| formula | case | method | remark | core-level Zr 3d5/2 binding energy (from the vacuum level of the adsorbate-free surface, calibrated to one measured line) [eV] |
|---|---|---|---|---|
| bare, unpassivated (001) surface of the monoclinic polymorph of ZrO2 | surface Zr atom (bonded to 4 O, and to O of the adsorbate; 0.8 Å below the adsorbate-free surface's top heavy atom) beside reacted EtOH (split into C2H5O (on Zr) and H (on O)), areal coverage of 0.93 per square nanometer | HSE06 ΔSCF on r²SCAN+rVV10 geometries | its lab check passed, but had no case like this; the surface is metastable, as it has a lower form; its calibration, in a metal, may not carry over; other products may be lower; less sure for a transition metal in a compound | 186.93 |